Calculated properties

Compound	Space group	Method	Remark	Result
MgV6O5F19	P1, triclinic	HSE06	-	calculated least direct gap 2.23 eV
C4H4N4Cl2	P21/c, monoclinic	r²SCAN+rVV10	-	calculated least direct gap 2.23 eV
Lu(SeO3)F	P21/c, monoclinic	HSE06	-	calculated least direct gap 6.05 eV; calculated band gap with spin-orbit coupling 5.82 eV
CdZnTe2	P-4m2, tetragonal	r²SCAN+rVV10	-	calculated least direct gap 1.38 eV; calculated band gap with spin-orbit coupling 1.11 eV
Na6Cu9(PO4)8	P-1, triclinic	HSE06	-	calculated least direct gap 3.75 eV
K3TmBi2S6	C2/m	HSE06	4f levels left out	calculated least direct gap 2.81 eV
Cs2RbMg3H9	R-3m, rhombohedral	HSE06	-	calculated least direct gap 4.46 eV; calculated band gap with spin-orbit coupling 3.83 eV
IrBiP	P21/c, monoclinic	r2SCAN	-	calculated least direct gap 0.41 eV; calculated band gap with spin-orbit coupling 0.24 eV
KNaThBr6	P-31c, trigonal	HSE06	-	calculated least direct gap 5.68 eV; calculated band gap with spin-orbit coupling 5.53 eV; calculated least direct gap with spin-orbit coupling 5.53 eV
monoclinic lanthanum disulfide	-	HSE06	-	calculated least direct gap 1.84 eV; calculated band gap with spin-orbit coupling 1.33 eV
HfTiF6	R-3m, rhombohedral	HSE06	-	calculated least direct gap 2.75 eV; calculated band gap with spin-orbit coupling 2.58 eV
ErCu(TeO3)2Cl	P21/c, monoclinic	HSE06	4f levels left out	calculated least direct gap 3.88 eV
Ti2TeS2	P21/m, monoclinic	HSE06	-	calculated least direct gap 0.31 eV; calculated band gap with spin-orbit coupling 0.15 eV; calculated least direct gap with spin-orbit coupling 0.19 eV
K2LiInAs2	Cmce, orthorhombic	HSE06	-	calculated least direct gap 1.45 eV; calculated band gap with spin-orbit coupling 1.36 eV
TlUO3F	P21/m, monoclinic	HSE06	-	calculated least direct gap 3.64 eV; calculated band gap with spin-orbit coupling 3.25 eV; calculated least direct gap with spin-orbit coupling 3.25 eV
HgAsS2Br	P21/m, monoclinic	r²SCAN+rVV10	-	calculated least direct gap 1.26 eV; calculated band gap with spin-orbit coupling 1.20 eV
Rb2PrHoO4	P2/m, monoclinic	HSE06	4f levels left out	calculated least direct gap 4.70 eV
K2Mn(OH)6	R-3, rhombohedral	HSE06	-	calculated least direct gap 4.67 eV
Ba2ScO3F	P4/nmm	HSE06	-	calculated least direct gap 5.25 eV; calculated band gap with spin-orbit coupling 5.00 eV
Sr2NpO4	Pbam, orthorhombic	HSE06	-	calculated least direct gap 3.21 eV
GaTiSe3	P21/m, monoclinic	HSE06	-	calculated least direct gap 0.89 eV
CsKAuP	P21/m, monoclinic	HSE06	-	calculated least direct gap 1.36 eV; calculated band gap with spin-orbit coupling 1.29 eV; calculated least direct gap with spin-orbit coupling 1.29 eV
C12H13Cl3O	P21	HSE06	-	calculated least direct gap 4.26 eV; calculated band gap with spin-orbit coupling 4.26 eV
Cs2Zn3GeAs4	C222, orthorhombic	HSE06	-	calculated least direct gap 0.20 eV; calculated band gap with spin-orbit coupling 0.08 eV; calculated least direct gap with spin-orbit coupling 0.08 eV
KAg3Cl4	I-42m, tetragonal	r²SCAN+rVV10	-	calculated least direct gap 1.61 eV
BaAu2F8	I-4, tetragonal	HSE06	-	calculated least direct gap 4.79 eV; calculated band gap with spin-orbit coupling 4.60 eV; calculated least direct gap with spin-orbit coupling 4.60 eV
KP3O8	P-3, trigonal	HSE06	-	calculated least direct gap 7.42 eV; calculated band gap with spin-orbit coupling 7.27 eV
rubidium hexachloroantimonate(V) (RbSbCl6)	C2/c, monoclinic	HSE06	-	calculated least direct gap 3.41 eV; calculated band gap with spin-orbit coupling 3.41 eV; calculated least direct gap with spin-orbit coupling 3.41 eV
RbTlGeI4	I4mm, tetragonal	HSE06	-	calculated least direct gap 1.17 eV; calculated band gap with spin-orbit coupling 1.04 eV; calculated least direct gap with spin-orbit coupling 1.04 eV
NaLi2CeCl6	R3, rhombohedral	HSE06	-	calculated least direct gap 4.85 eV
NbIrCuAl	F-43m, cubic	HSE06	-	calculated least direct gap 1.57 eV; calculated band gap with spin-orbit coupling 0.50 eV; calculated least direct gap with spin-orbit coupling 1.45 eV
KTaSBr4	C2	HSE06	-	calculated least direct gap 3.02 eV; calculated band gap with spin-orbit coupling 2.80 eV; calculated least direct gap with spin-orbit coupling 2.98 eV